PBEsol+U run on single hole in the corundum polymorph of Ga2O3 subjected to 0% and +3% strains finished: polaron self-trapping energy = 1.19 eV, migration barrier = 0.586 eV, optical ionisation energy = 3.13 eV